Crystal  Symmetry  System  Theory  Remark  Result
aqueous cleavage of the Si-H bond of Si(SiH3)(PH2)(OH)-H (a cluster model of silicon with phosphorus) by HF  -  3 additional explicit water molecules, 1 M etchant, associative mechanism  ωB97M-V/C-PCM//B3LYP-D4  this method missed its lab check; the change with temperature is unreliable  per-bond log10 TST rate (rate in s⁻¹) for 1 M etchant at T = 80 °C 1.2
nitrogen substituted on the oxygen site at the 180° domain wall on (100) in ferroelectric Pca2_1 Hf0.5Zr0.5O2  -  with the tetragonal pattern reversed and the polar layers in register, cations ordered in planes that alternate along c, charge -1, defect at (0.25, 0.75, 0.25) of the non-polar parent's cell, 3-fold O site, one defect per 51 Å² of wall, wall moving with oxygen crossing the cation plane  r²SCAN on r²SCAN+rVV10 geometries  not checked against measurements  intrinsic domain-wall motion barrier (no defect) for the same wall area 0.105 eV
thiophene adsorbed on bare monoclinic HfO2(-111)  -  undissociated, 0.76 molecules/nm²  RPBE-D3//r²SCAN+rVV10  not checked against measurements  adsorption energy (negative if bound) -0.83 eV
interstitial H near the Al2O3/Si(001) interface  -  6.4 Å into the amorphous Al2O3 from interface 2, the lower (001) face of Si against Al2O3, bonded to 1 O at charge +1, bonded to 2 Al at charge -1, Fermi level at the VBM of Si, against H2 molecules  r²SCAN  one site in one model; not checked against measurements  ΔEf, charge state +1 -0.04 eV; ΔEf, charge state -1 1.23 eV
wurtzite AlN alloyed with Zn and Hf at 12.5% and 12.5% of the cation sites, respectively  -  zero stress, one Al36Zn6Hf6N48 special quasirandom structure (SQS)  HSE06  the same calculation in r2SCAN+rVV10 missed its lab check  squared thickness-mode coupling factor k_t² 13.2 %
a-In2O3  -  O atom (of a hydroxyl; neighbours In at 2.18 Å (which has 5 O), In at 2.20 Å (6 O), In at 2.25 Å (5 O); H at 0.972 Å; 0.97 Å from the defect) at interstitial H (charge +1; as a hydroxyl; nearest metals In at 2.6 Å, In at 2.6 Å, In at 2.7 Å, In at 3.1 Å and In at 3.3 Å)  r²SCAN ΔSCF  a learned potential made the glass; without the cell's charged background, about 0.2 eV higher per unit of positive charge  core-electron binding energy shift ΔCEBE of O 1s from the O mean in the defect-free film 2.10 eV
HfF2(OH)2 → HfF(OH)2 + F (gas phase)  -  -  PBE0-D3(BJ)//ωB97X-D3(BJ)  not checked against measurements  bond dissociation energy (BDE) at 0 K 6.76 eV
bare C54-TiSi2(001)  -  HfCl4 adsorbed on a full inhibitor layer of (dimethylamino)trimethylsilane (bound by SiMe3(NMe2) → SiC3H9* + C2H6N*; 1.3 per nm²), less one molecule per cell,, 1.57 nm² cell, gas at 10 Pa  transition-state theory on optB88-vdW//r²SCAN+rVV10  not checked against measurements; its electronic state is in doubt; the slab has a lower form; with estimated vibrations  log10 of the fractional coverage of physisorbed or chemisorbed intact molecules in equilibrium with the gas at 250 °C, not counting reactions 0.0
amorphous oxide with a metal composition of In:Ga:Zn = 2:3:1  -  Ga atom (bonded to 5 O; 2.99 Å from the defect) at interstitial H (charge -1; as H on metal; nearest metals Ga at 1.6 Å, In at 2.2 Å, Ga at 3.0 Å, Zn at 3.0 Å and Ga at 3.3 Å)  HSE06 on r²SCAN geometries  such values missed their lab check; a learned potential made the glass; usually not the lowest form at this charge; includes a lasting rearrangement of the glass  ⁷¹Ga QCC (C_Q) 11.9 MHz
single O-for-Ta substitution 0.8 Å under the terminating Si plane of TaSi2(10-12)  -  O moves off-site on relaxation  RPBE on rescaled rev-vdW-DF2 geometries  the same calculation in rev-vdW-DF2 missed its lab check on pure metals; a host atom moved far off its site; metastable, as a structure with a displaced host atom lies lower  substitutional formation energy E_f (μ_O from gaseous H2O minus H2, μ_Ta from bulk solid Ta) 1.99 eV; segregation energy E_seg with respect to the same type of site at a depth of 4.2 Å (negative if this site is favoured) -2.33 eV
non-polar orthorhombic (Pbcn) Hf0.5Zr0.5O2 with Zn on 3.12% of the cation sites and compensating vacancies on 1.56% of the O sites  -  stress-free, one quasi-random Zr16Hf15ZnO63 cell  HSE06 on r²SCAN+rVV10 geometries  not checked against measurements  calculated electronic band gap (counting any defect levels) 5.2 eV
gas-phase reaction Sn(nacnac)2 → Sn(nacnac) + nacnac  -  nacnac: N,N'-dimethyl-2,4-pentanediiminato  a collision-limit estimate on ωB97M(2)//PBE0-D3(BJ)  not checked against measurements  log10(k∞,max/s⁻¹) at 200 °C -11.6; log10(k∞,max/s⁻¹) at 300 °C -5.8; log10(k∞,max/s⁻¹) at 400 °C -1.7
pristine tungsten (110) substrate  -  O atom (bonded to C, and to W of the surface) of intact adsorbed CO, areal coverage of 0.88 per square nanometer  r²SCAN ΔSCF on r²SCAN+rVV10 geometries  its lab check passed, but had no case like this  O 1s core-level binding energy (CLBE, Fermi-level reference, aligned to one measured peak) 530.97 eV
alpha-Al2O3  R-3c  As on O's site, charge -1  r²SCAN  -  on-site spring constant k_min of arsenic in the most compliant direction 13.5 eV/Å²; middle eigenvalue of the on-site force-constant matrix of As 34.8 eV/Å²; on-site spring constant k_max of arsenic in the direction of greatest stiffness 47.9 eV/Å²
Cu adsorbed on free-standing single-layer 2H-WS2  -  -  dielectric-dependent range-separated hybrid r²SCAN  a charge is only barely stable  ground-state charge for electron chemical potential at midgap 1 e; most positive stable charge state 1 e; lowest stable charge state -1 e
wurtzite GaN alloyed with Zn and Zr at 16.7% and 16.7% of the cation sites, respectively  -  stress-free, single Ga32Zn8Zr8N48 special quasirandom structure, collective polarization reversal through the hexagonal-BN-like intermediate  r²SCAN+rVV10  this method missed its lab check; real films switch at far lower fields  intrinsic switching field from the maximum slope of the energy path, forward 24.0 MV/cm; Ec,int from the path's maximum slope, backward direction 25.0 MV/cm
hydroxylated α-cristobalite SiO2(101) (single silanols, 4.9 OH/nm²)  -  Hf atom (in C6H18HfN3; bonded to 3 N, and to 2 O of the surface) of the adsorbed product of the step O-Hf(NEtMe)3* + NH3 → O-Hf(NH2)(NEtMe)2* + HNEtMe (earlier: Hf(NEtMe)4 binds at O-H and loses NEtMe as HNEtMe), areal coverage of 0.61 per square nanometer  HSE06 ΔSCF on r²SCAN+rVV10 geometries  its lab check passed, but had no case like this; its calibration, in a metal, may not carry over; the product may have lower forms; less sure for a transition metal in a compound  Hf 4f7/2 binding energy (referenced to the vacuum level of the adsorbate-free surface, calibrated to one measured line) 21.04 eV
bare rhodium(111) versus amorphous SiO2, OH coverage 4.1 nm⁻²  -  initial uptake of MoCl5 with no inhibitor, precursor pressure at the surface 10 Pa  transition-state theory on optB88-vdW//r²SCAN+rVV10 (no better than guessing on published processes)  r2SCAN+rVV10 missed its lab check on sticking probabilities; first steps on ideal surfaces, not a film's selectivity; one patch of a glass that a learned potential made; the slab has a lower form; this approach missed its lab check on selectivity; uptake on Rh(111) may be too high; uptake on SiO2 may be too low  decadic logarithm of the uptake rate ratio r(Rh(111))/r(SiO2) at 250 °C 0.0; decadic logarithm of the uptake rate ratio r(Rh(111))/r(SiO2) at 400 °C 0.4; decadic logarithm of the uptake rate ratio r(Rh(111))/r(SiO2) at 550 °C 1.0
amorphous oxide with a metal composition of In:Ga:Zn = 2:1:2  -  H atom (of a hydroxyl; nearest O at 0.993 and 1.82 Å; its O has In at 2.21 Å (which has 6 O), In at 2.32 Å (6 O), In at 2.34 Å (5 O)) at interstitial H (charge +1; as a hydroxyl; nearest metals In at 2.5 Å, Ga at 2.7 Å, In at 2.7 Å, In at 2.9 Å and Ga at 2.9 Å)  HSE06 on r²SCAN geometries  such values missed their lab check, which had only other elements; a learned potential made the glass  quadrupolar coupling C_Q(²H) 0.217 MHz; ηQ 0.05
Ni3Si2  Cmcm  -  rev-vdW-DF2  -  energy difference E(Pnma) − E(this phase) 0.036 eV per atom
surface reaction RuF5(ads) + Si(CH3)3(ads) → RuF4(ads) + SiF(CH3)3(ads) on Ru(0001)  -  -  RPBE//rev-vdW-DF2  this method puts whole depositions too far uphill  ΔrE for separately adsorbed species -1.18 eV
CuAu-I ordered InGaAs2  -  indium-on-arsenic antisite defect, total magnetic moment 1 μB for q = +1 and 0 μB for q = 0  HSE06  such barriers missed their lab check, and real ones can be far lower  classical activation energy for electron capture at charge +1, from the CC diagram 0.04 eV; activation barrier for capture of an electron at charge +1, Marcus model 0.06 eV; classical hole capture barrier at charge 0 from the configuration coordinate diagram 0.00 eV; Marcus barrier for hole capture in charge state 0 0.00 eV
amorphous InGaZnO4 of low density (5.53 g/cm³)  -  O atom (bonded to 3 In; to 3 In and 1 Zn without the defect; 2.61 Å from the defect) at an O vacancy (charge +2; the missing O was bonded to 2 In and 1 Ga; nearest metals In at 2.5 Å, Ga at 3.0 Å, In at 3.0 Å, Zn at 3.1 Å and In at 3.3 Å)  HSE06 on r²SCAN geometries  such values missed their lab check; a learned potential made the glass  oxygen-17 quadrupolar coupling C_Q 6.79 MHz
isolated Nb atom on unsupported graphene with a carbon divacancy  -  -  r²SCAN+rVV10  not checked against measurements; leaving the opening costs more  permeation barrier across the sheet, referenced to the landing site 2.27 eV